Calculated properties

* GaAlN$_{2}$ (No. 156), (11$\bar{2}$0) face, 6.3 Å thick film: PBE+D3(BJ) (remark: doubtful: it includes the strain energy of another functional's geometry) surface formation energy 2.33 J m⁻²
* SrMgO$_{2}$ (No. 62), (001) face, 17.1 Å thick film: MACE-MPA-0 (machine-learned potential) surface formation energy 1.05 J m⁻²
* rock-salt yttrium monoantimonide (No. 225), (110) face, 10.8 Å thick film: optB88-vdW surface formation energy 1.26 J m⁻²
* MgZnSe$_{2}$ (No. 186), (10$\bar{1}$0) face, 10.6 Å thick film: SevenNet-l3i5 (machine-learned potential) surface formation energy 0.46 J m⁻²
* trigonal tellurium, (10$\bar{1}$1) face, 16.0 Å thick film: PBE (remark: doubtful: it includes the strain energy of another functional's geometry) surface formation energy 0.28 J m⁻²
* CdZnTe$_{2}$ (No. 156), (11$\bar{2}$0) face, 9.0 Å thick film: PBE surface formation energy 0.15 J m⁻²
* ε-Ag$_{3}$Sn, (100) face, 12.2 Å thick film: PBE surface formation energy 0.57 J m⁻²
* CsKBr$_{2}$ (No. 166), (11$\bar{2}$0) face, 7.5 Å thick film: PET-OMat-S (machine-learned potential) surface formation energy 0.17 J m⁻²
* TaN (tantalum mononitride) (No. 189), (10$\bar{1}$0) face, 12.0 Å thick film: PBEsol surface formation energy 2.98 J m⁻²
* HfZr$_{4}$O$_{10}$ (No. 87), (101) face, 8.5 Å thick film: MACE-MPA-0 (machine-learned potential) surface formation energy 0.78 J m⁻²
* ScCuSi (P-62m), (10-10) surface, 16.4 Å film: PET-OMAD-S (machine-learned potential) surface formation energy 1.94 J m⁻²
* C40 niobium disilicide, (0001) face, 10.9 Å thick film: r2SCAN (remark: doubtful: it includes the strain energy of another functional's geometry) surface formation energy 2.37 J m⁻²
* cinnabar-type mercuric telluride, (10$\bar{1}$0) face, 5.5 Å thick film: PBE surface formation energy 0.25 J m⁻²
* InAlPAs (No. 160), (11$\bar{2}$0) face, 6.2 Å thick film: PBEsol+D3 (remark: doubtful: it includes the strain energy of another functional's geometry) surface formation energy 0.89 J m⁻²
* MgWO4 (I41/amd), (110) surface, 9.5 Å film: LDA (remark: doubtful: it includes the strain energy of another functional's geometry) surface formation energy 0.74 J m⁻²
* cristobalite-type germanium oxide (No. 92), (001) face, 10.8 Å thick film: rSCAN (remark: doubtful: it includes the strain energy of another functional's geometry) surface formation energy 1.71 J m⁻²
* CuGaTe$_{2}$ (copper gallium ditelluride) (No. 166), (11$\bar{2}$0) face, 4.0 Å thick film: r2SCAN (remark: doubtful: it includes the strain energy of another functional's geometry) surface formation energy 0.08 J m⁻²
* L10 NiFe (No. 123), (101) face, 12.3 Å thick film: WC (remark: doubtful: it includes the strain energy of another functional's geometry) surface formation energy 2.47 J m⁻²
* RhCu$_{2}$ (No. 139), (001) face, 21.8 Å thick film: PBE surface formation energy 1.53 J m⁻²
* TaRu (No. 166), (11$\bar{2}$0) face, 4.4 Å thick film: LDA (remark: doubtful: it includes the strain energy of another functional's geometry) surface formation energy 2.80 J m⁻²
* Ga$_{4}$AlAs$_{4}$Sb (No. 8), (010) face, 6.1 Å thick film: PBEsol surface formation energy 0.71 J m⁻²
* CdZn$_{4}$S$_{5}$ (No. 119), (100) face, 3.9 Å thick film: PBE surface formation energy 0.30 J m⁻²
* GaAl$_{3}$AsSb$_{3}$ (No. 160), (11$\bar{2}$0) face, 8.6 Å thick film: PBE surface formation energy 0.50 J m⁻²
* AgSe (F-43m), (110) surface, 6.3 Å film: PW91 (remark: doubtful: it includes the strain energy of another functional's geometry) surface formation energy 0.31 J m⁻²